Calculated properties

formula; symmetry; method; result
orthorhombic Ru4Pt5Sb; No. 65; r²SCAN; "ρ_calc 16.47 g/cm3; energy above the lowest-energy combination of other phases 69 meV/atom; cohesive energy (E_coh) 5.67 eV atom⁻¹; D(EF) 0.74 per eV per atom"
tetragonal EuRu2As2; No. 139; r²SCAN; "ρ_calc 8.90 g/cm3; energy above the lowest-energy combination of other phases -103 meV/atom; cohesive energy (E_coh) 4.89 eV atom⁻¹; D(EF) 0.45 per eV per atom"
rhombohedral BaGd2Th2O8; No. 166; r²SCAN; "ρ_calc 8.60 g/cm3; energy above the lowest-energy combination of other phases 55 meV/atom; cohesive energy (E_coh) 7.19 eV atom⁻¹"
trigonal FePtSn2; No. 164; PBE; "ρ_calc 10.22 g/cm3; energy above the lowest-energy combination of other phases 113 meV/atom; cohesive energy (E_coh) 4.42 eV atom⁻¹; D(EF) 0.56 per eV per atom"
monoclinic H2BrClO5; No. 8; r2SCAN+D4; ρ_calc 2.52 g/cm3
orthorhombic Rh3Si; No. 62; r²SCAN; "ρ_calc 10.48 g/cm3; energy above the lowest-energy combination of other phases 33 meV/atom; cohesive energy (E_coh) 5.78 eV atom⁻¹; D(EF) 0.53 per eV per atom"
tetragonal RbCuCd(CN)4; No. 119; r²SCAN; "ρ_calc 2.43 g/cm3; energy above the lowest-energy combination of other phases 401 meV/atom; cohesive energy (E_coh) 4.77 eV atom⁻¹"
NaNbOBr4; C2; rev-vdW-DF2; ρ_calc 4.12 g/cm3
tetragonal LaPd2Ga2; No. 129; r²SCAN; "ρ_calc 8.32 g/cm3; energy above the lowest-energy combination of other phases -12 meV/atom; cohesive energy (E_coh) 4.43 eV atom⁻¹; D(EF) 0.65 per eV per atom"
LaBe3As3; P63/mmc; r2SCAN+rVV10; "ρ_calc 4.95 g/cm3; energy above the lowest-energy combination of other phases 108 meV/atom; cohesive energy (E_coh) 4.16 eV atom⁻¹; D(EF) 0.04 per eV per atom"
trigonal CaZn2N2; No. 164; r2SCAN+rVV10; "ρ_calc 5.44 g/cm3; energy above the lowest-energy combination of other phases -108 meV/atom; cohesive energy (E_coh) 3.63 eV atom⁻¹"
AuTiF6; Cmmm; r²SCAN; "ρ_calc 4.97 g/cm3; energy above the lowest-energy combination of other phases 86 meV/atom; cohesive energy (E_coh) 4.24 eV atom⁻¹"